Simulation summary

## CO2* → CO* + O* over Rh(211) with a CO precoverage of 9.4 per nm², in-plane cell area 1.07 nm²
r2SCAN+rVV10//rev-vdW-DF2 results
remark: not checked against measurements; the slab's lower magnetic state isn't used
reaction energy (each species adsorbed separately): 0.16 eV

## reaction Ir(C2H4)2(acac)* + O* → Ir(C2H4)2* + CH3C(O)2CHC(CH3)O* on Ir(100), acac: acetylacetonate
RPBE//rev-vdW-DF2 results
remark: this method puts whole depositions too far uphill; a bond is so stretched that an adsorbate may be little more than its pieces
reaction energy (each species adsorbed separately): -0.82 eV

## splitting of CH2NH* into CH2* + NH* on the mixed aluminum/ruthenium-terminated RuAl(110) surface
RPBE//rev-vdW-DF2 results
remark: not checked against measurements
reaction energy (each species adsorbed separately): -0.34 eV

## Ge(100)-(2×1), with one H on each dimer atom, etch step (*Ge)2(*GeH)GeH + F2(g) → (*Ge)2(*GeH)GeF + HF(g) (F2 replacing H), 1.28 nm² cell
HSE06-D3(BJ)//r2SCAN+rVV10 with a ωB97M-V cluster correction results
remark: not checked against measurements; the molecule's second half may instead land elsewhere or escape
reaction energy (from the separated reactants to the adsorbed products, before desorption): -6.24 eV
desorption energy of the gaseous product: 0.17 eV

## the reaction MoH2Cp2* → MoHCp2* + H* on Mo/Si-terminated tetragonal MoSi2(110)
rev-vdW-DF2 results
remark: this method puts whole depositions too far uphill
reaction energy (each species adsorbed separately): 0.33 eV

## adsorbed AlHCl → adsorbed AlCl + adsorbed H on θ-CuAl2(101) with Al/Cu termination
RPBE//rev-vdW-DF2 results
remark: this method puts whole depositions too far uphill
reaction energy (each species adsorbed separately): -0.26 eV

## the reaction SiCl4* → SiCl3* + Cl* on Ni(111)
optB88-vdW//rev-vdW-DF2 results
remark: not checked against measurements
reaction energy (each species adsorbed separately): -1.42 eV

## reaction Al(CH3CH(CH2)CH3)2(Me-amd)* → Al(CH3CH(CH2)CH3)2* + Me-amd* on Al-terminated Ni2Al3(10-11), Me-amd: N,N'-dimethylacetamidinate
optB88-vdW//rev-vdW-DF2 results
remark: this method puts whole depositions too far uphill
reaction energy (each species adsorbed separately): -0.19 eV

## HCHO* decomposition to HCO* and H* on the (0001) face of ruthenium carrying 2.5 acetylacetonate groups per square nanometer, 1.59 nm² cell, acac: acetylacetonate
optB88-vdW//rev-vdW-DF2 results
remark: not checked against measurements; an adsorbed state may be short-lived
reaction energy (each species adsorbed separately): -0.55 eV

## dimerized Si(100)-(2×1) with one terminal Si-F bond per dimer atom, etch step (*Si)2SnF2 → the surface without it + SnF2(g) (SnF2 leaving; once the site has reacted with 1 F2; Sn in place of the reacting Si atom), simulation cell of 1.18 nm²
HSE06-D3(BJ)//r2SCAN+rVV10 with a ωB97M-V cluster correction results
remark: r2SCAN+rVV10 missed its lab check on desorption
reaction energy (to the separated products): 2.21 eV

## surface reaction SiH2CH3_ads → CH3_ads + SiH2_ads over Pt(111)
rev-vdW-DF2 results
remark: not checked against measurements
reaction energy (each species adsorbed separately): -0.53 eV

## BPSG dielectric containing three boron and two phosphorus atoms per 14 silicon atoms (represented by Si28B6P4O75), reaction P-O + HBr → P-Br + H-O of one molecule with one P-O bond, one representative bond, r = 1.56 Å, attacked atom P (neighbors O ×4), leaving atom O (neighbors P ×1, Si ×1, bond angle 138°)
rev-vdW-DF2 on r2SCAN+rVV10 geometries results
remark: the same calculation in r2SCAN+rVV10 missed its lab check on reaction energies; the glass is a bond-switching model
reaction energy (from the free gas and the empty glass, negative if favourable): 0.77 eV